Calculated properties

When PdSn6 (space group P4/mmm) is calculated with DFT-HSE06, the ΔEf is -0.05 eV per atom.
When PbZn5S4Se2 (space group P3m1) is calculated with BEEF-vdW, the ΔEf is -0.72 eV per atom.
When Ta2Nb7 (space group C2/m) is calculated with PET-OMAD-S (machine-learned potential), the ΔEf is 0.00 eV per atom.
We ran DFT-HSE06 on ordered Ga1.5Al0.5NP (space group Pm) (remark: doubtful: it includes the strain energy of another functional's geometry) and found that its ΔEf is -0.47 eV per atom.
When LiO2I (space group Cmcm) is calculated with MACE-MPA-0+D3(BJ) (machine-learned potential), the ΔEf is -1.11 eV per atom.
We ran optPBE-vdW on AuSnSb (space group P4222) and found that its ΔEf is -0.01 eV per atom.
When CdPb3Se2Te2 (space group R3m) is calculated with SCAN, the ΔEf is -0.48 eV per atom.
When Hf2TaSnS8 (space group P3m1) is calculated with r²SCAN-L (remark: doubtful: it includes the strain energy of another functional's geometry), the ΔEf is -1.29 eV per atom.
When MgHgTe2 (space group C2/c) is calculated with optB88-vdW (remark: doubtful: it includes the strain energy of another functional's geometry), the ΔEf is -0.45 eV per atom.
We ran WC on MnCrP2 (space group P63/mmc) (remark: doubtful: it includes the strain energy of another functional's geometry) and found that its ΔEf is -0.55 eV per atom.
We ran DFT-PBEsol on NaCrTe2 (space group P-3m1) and found that its ΔEf is -0.46 eV per atom.
We ran r²SCAN+SOC on Ir4Hg3Si (space group I4/mmm) and found that its ΔEf is 0.34 eV per atom.